Simulation summary

Calculations on Cd₄HgSe₂Te₃ (space group R3m) with PBEsol+D3(BJ) (remark: doubtful: it includes the strain energy of another functional's geometry) yield a formation enthalpy of -0.25 eV per atom.